First-principles data

monoclinic HfO2 (P21/c), interstitial Cu, net spin 0 μB at charge +3 and 1 μB at charge +2 by r²SCAN (remark: such energies were too low in their lab check) => vertical luminescence energy for conduction-band electron capture, initial defect charge +3 3.35 eV
α-quartz SiO2 (P3221), P on O's site, net spin 1 μB at charge +4 and 0 μB at charge +3, in a metastable form at charge +3 by HISS (remark: it has rearranged away from the named sites; one charge is never the lowest (negative U); a lower electronic state was found; an unsure charge correction; such values missed their lab check) => vertical luminescence energy for conduction-band electron capture, initial defect charge +4 3.80 eV, vertical defect-to-conduction-band transition energy, initial charge +3 6.20 eV, vertical photoluminescence energy for hole capture at charge +3 2.77 eV, E_abs for hole photoemission to the valence band from q = +4 (vertical) 5.18 eV
ordered Hf0.5Zr0.5O2 (Pc), Co incorporated on the Hf sublattice (Co_Hf), total spin moment of 5 μB in the 0 charge state and 4 μB in the -1 charge state by r²SCAN (remark: the same atoms are lower as another defect; the spin is unsure; such energies were too low in their lab check) => vertical luminescence energy for conduction-band electron capture, initial defect charge 0 3.18 eV
bixbyite In2O3 (Ia-3), Be incorporated on the In sublattice (Be_In), In site surrounded by 6 O atoms averaging 2.19 Å away, m_tot(q = +1) = 2 μB, m_tot(q = 0) = 1 μB by HISS (remark: the same atoms are lower as another defect; such values missed their lab check) => vertical luminescence energy for conduction-band electron capture, initial defect charge +1 0.87 eV, vertical defect-to-conduction-band transition energy, initial charge 0 3.39 eV
beta-Si3N4 (P63/m), Ta on Si's site, net spin 0 μB at charge +1 and 1 μB at charge 0 by DD-r2SCAN (remark: such values missed their lab check) => vertical luminescence energy for conduction-band electron capture, initial defect charge +1 2.63 eV, vertical defect-to-conduction-band transition energy, initial charge 0 4.18 eV, vertical photoluminescence energy for hole capture at charge 0 2.77 eV, E_abs for hole photoemission to the valence band from q = +1 (vertical) 4.32 eV
β-Ga2O3 (C2/m), W incorporated on the Ga sublattice (W_Ga), Ga site surrounded by 6 O atoms averaging 2.00 Å away, m_tot(q = +2) = 1 μB, m_tot(q = +1) = 2 μB by r²SCAN (remark: the host also self-traps holes; such energies were too low in their lab check) => vertical photoluminescence energy for hole capture at charge +1 1.32 eV
diamond cubic Si (Fd-3m), Mn on Si's site, net spin 3 μB at charge 0 and 4 μB at charge -1 by HISS (remark: may be a broken-symmetry spin state; such values missed their lab check) => vertical luminescence energy for conduction-band electron capture, initial defect charge 0 0.54 eV, vertical defect-to-conduction-band transition energy, initial charge -1 0.78 eV, vertical photoluminescence energy for hole capture at charge -1 0.65 eV, E_abs for hole photoemission to the valence band from q = 0 (vertical) 0.88 eV
zinc-blende SiGe (F-43m), Hg on Si's site, an ordered alloy, net spin 1 μB at charge -1 and 0 μB at charge -2 by r²SCAN (remark: less sure for a partly filled level; such energies were too low in their lab check) => vertical luminescence energy for conduction-band electron capture, initial defect charge -1 0.23 eV, vertical defect-to-conduction-band transition energy, initial charge -2 0.33 eV, vertical photoluminescence energy for hole capture at charge -2 0.44 eV, E_abs for hole photoemission to the valence band from q = -1 (vertical) 0.54 eV
monoclinic O2Zr, Re incorporated on the Zr sublattice (Re_Zr), total spin moment of 2 μB in the +1 charge state and 3 μB in the 0 charge state by DD-r2SCAN (remark: a lower electronic state was found; the host also self-traps holes; such values missed their lab check) => vertical photoluminescence energy for hole capture at charge 0 1.80 eV, E_abs for hole photoemission to the valence band from q = +1 (vertical) 4.92 eV
B4 OZn, vacancy–H defect pair (V_O–H_i), net spin moment: 1 μB for charge +2, 0 μB for charge +1, metastable defect configuration for charge +1 by DD-r2SCAN (remark: one charge is never the lowest (negative U); the pair isn't bound at some charges; such values missed their lab check) => vertical luminescence energy for conduction-band electron capture, initial defect charge +2 0.78 eV, vertical defect-to-conduction-band transition energy, initial charge +1 3.11 eV, vertical photoluminescence energy for hole capture at charge +1 0.24 eV, E_abs for hole photoemission to the valence band from q = +2 (vertical) 2.57 eV
GaInO4Zn (P2/m), N incorporated on the O sublattice (N_O), ordered cation arrangement, O site bonded to 3 In and 1 Zn at 2.12 Å on average, net magnetization 0 μB (q = +5), 1 μB (q = +4) by DD-r2SCAN (remark: it has rearranged away from the named sites; an unsure charge correction; such values missed their lab check) => vertical luminescence energy for conduction-band electron capture, initial defect charge +5 1.79 eV, E_abs for hole photoemission to the valence band from q = +5 (vertical) 2.29 eV
hexagonal La2O3 (P-3m1), Zn on La's site, net spin 3 μB at charge +2 and 2 μB at charge +1 by DD-r2SCAN (remark: the same atoms are lower as another defect; the spin is unsure; such values missed their lab check) => vertical luminescence energy for conduction-band electron capture, initial defect charge +2 3.81 eV